{"formula": "V_O near the interface of orthorhombic Hf0.5Zr0.5O2 with its (100) face on amorphous Al2O3", "case": "0.7 angstroms inside the Al2O3 (amorphous) from interface 1", "xc": "r²SCAN", "remark": "one site in one model; the glass itself may hold the carrier; the same calculation in HSE06 missed its lab check", "transition level above valence band of orthorhombic Hf0.5Zr0.5O2 (+1/0) [eV]": 4.04}
{"formula": "H interstitial near the o-Hf0.5Zr0.5O2(100)/a-SiO2 interface", "case": "on the a-SiO2 side, 6.4 Å from interface 1, bonds: 1 O at charge +1, 1 Si at charge -1", "xc": "TASK", "remark": "one site in one model; its depth differs with its charge; the same calculation in HSE06 missed its lab check", "transition level above valence band of orthorhombic Hf0.5Zr0.5O2 (+1/-1) [eV]": 3.62}